Simulation summary

Within r2SCAN meta-GGA, sodalite-type Al$_6$O$_{16}$SSr$_4$ [I-43m] is found to have a bulk modulus K of 91 GPa.

Within r2SCAN meta-GGA, LaNiGa$_3$ intermetallic [I-4m2] is found to have a Bader partial charge averaged over La sites of 1.47 e, a Bader partial charge averaged over Ni sites of -0.50 e and a Bader partial charge averaged over Ga sites of -0.32 e.

Within r2SCAN meta-GGA, zirconium niobium nitride (Zr$_3$NbN) [Pm-3m] is found to have a R at λ = 450 nm of 53 %, a R at λ = 550 nm of 55 %, a R at λ = 633 nm of 59 % and a R at λ = 650 nm of 59 %.

Hf$_2$Pt$_2$GaBi intermetallic [I-42d] was studied in r2SCAN meta-GGA, where its energy above hull (E$_{hull}$) equals 9 meV per atom, its atomization energy per atom equals 5.79 eV atom⁻¹, its volumetric mass density equals 13.5 g/cm^3 and its formation energy per atom including spin-orbit coupling equals -0.896 eV atom⁻¹.